- Pb₂Sn₄Te₃Se₃ (space group C2/m): GGA-PBEsol (remark: doubtful: it relaxed to a cell whose proportions differ from the given one's by over 8%) compression modulus 49 GPa
- KCaScF₆ (space group P6̄): r²SCAN compression modulus 91 GPa
- SnSi₅ (space group P3m1): GGA-PBEsol compression modulus 79 GPa
- InAl₂P₂N (space group I4̄m2): GGA-PBEsol compression modulus 98 GPa
- LaScZn₂ (space group P4/mmm): PET-OMat-S (machine-learned potential) compression modulus 55 GPa
- CaLaNi2Si4 (space group Amm2): SevenNet-l3i5 (machine-learned potential) compression modulus 103 GPa
- MgZrRu4 (space group F-43m): HSE compression modulus 219 GPa
- Rb₂K₂Sr₃CaP₄ (space group Fmm2): GGA-PBEsol compression modulus 21 GPa
- Na₂RhO₂F (space group P3̄m1): SevenNet-0 (machine-learned potential) compression modulus 91 GPa
- Mn2InAl (space group P4/mmm): PET-OMat-S (machine-learned potential) compression modulus 93 GPa
- Lu₃GaSiGe₃O₁₄ (space group C2/m): GGA-PBEsol compression modulus 223 GPa
- In3GaB2Sb6 (space group P3m1): PET-OMat-S+D3(BJ) (machine-learned potential) compression modulus 50 GPa
- PdRh3Co6 (space group Amm2): PET-OMat-S (machine-learned potential) compression modulus 180 GPa
- NbNiSi (space group P6₃mc): PET-OMat-S (machine-learned potential) compression modulus 190 GPa
- MgZnCd₂S₃Se (space group Cm): PET-OMAD-S (machine-learned potential) compression modulus 59 GPa
- VCr₂W₃Pt₆ (space group C2/m): GGA-PBEsol compression modulus 275 GPa